Calculated properties

r²SCAN predicts that cubic FePd<sub>6</sub>Bi in Fm-3m has a slope of ln(magnetic moment) vs. ln(volume) of 0.15 and a bulk modulus of elasticity of 162 GPa.

r2SCAN+rVV10 gives monoclinic Ba<sub>8</sub>AsN<sub>4</sub> in C2/m a slope of ln(magnetic moment) vs. ln(volume) of -1.06 and a bulk modulus of elasticity of 26.3 GPa.

r²SCAN predicts that Nd2MgRuO6 in P21/c (remark: 4f moments left out) has a slope of ln(magnetic moment) vs. ln(volume) of 0.08 and a bulk modulus of elasticity of 165 GPa.

r²SCAN gives tetragonal CrPd<sub>4</sub> in I4/m a slope of ln(magnetic moment) vs. ln(volume) of 0.63 and a bulk modulus of elasticity of 170 GPa.

r²SCAN predicts that tetragonal LaRhIrAs<sub>2</sub> in P4/nmm has a slope of ln(magnetic moment) vs. ln(volume) of 2.31 and a bulk modulus of elasticity of 150 GPa.

r²SCAN predicts that Co6ZnGa5 in Cmmm has a slope of ln(magnetic moment) vs. ln(volume) of 4.10 and a bulk modulus of elasticity of 164 GPa.

r2SCAN+U gives tetragonal CuMg<sub>6</sub>MnO<sub>8</sub> in P4/mmm a slope of ln(magnetic moment) vs. ln(volume) of 0.11 and a bulk modulus of elasticity of 169 GPa.

r²SCAN gives hexagonal CaCo<sub>6</sub>As<sub>4</sub> in P-6m2 a slope of ln(magnetic moment) vs. ln(volume) of 4.24 and a bulk modulus of elasticity of 135 GPa.

r²SCAN predicts that Mg6VH16 in Fm-3m has a slope of ln(magnetic moment) vs. ln(volume) of 0.57 and a bulk modulus of elasticity of 58.2 GPa.

r²SCAN predicts that monoclinic Sc<sub>2</sub>Zr<sub>4</sub>In<sub>3</sub> in C2/m has a slope of ln(magnetic moment) vs. ln(volume) of 2.25 and a bulk modulus of elasticity of 84.3 GPa.

r²SCAN predicts that tetragonal Cr<sub>3</sub>FeCo<sub>4</sub> in I4/mmm has a slope of ln(magnetic moment) vs. ln(volume) of 1.24 and a bulk modulus of elasticity of 140 GPa.

r²SCAN gives NiRh6Al5 in Cmmm a slope of ln(magnetic moment) vs. ln(volume) of 0.92 and a bulk modulus of elasticity of 214 GPa.

r²SCAN gives Y7Ru2Te2 in Imm2 a slope of ln(magnetic moment) vs. ln(volume) of 1.47 and a bulk modulus of elasticity of 64.1 GPa.

r²SCAN predicts that tetragonal Y<sub>5</sub>Ga<sub>2</sub>Al in I4/mcm has a slope of ln(magnetic moment) vs. ln(volume) of 0.59 and a bulk modulus of elasticity of 60.2 GPa.

r²SCAN predicts that monoclinic Fe<sub>4</sub>RhIr in C2/m has a slope of ln(magnetic moment) vs. ln(volume) of 0.44 and a bulk modulus of elasticity of 210 GPa.

r2SCAN+U gives monoclinic RbNa<sub>2</sub>Fe<sub>3</sub>(P<sub>2</sub>O<sub>7</sub>)<sub>2</sub>Cl in C2/c a slope of ln(magnetic moment) vs. ln(volume) of 0.03 and a bulk modulus of elasticity of 61.1 GPa.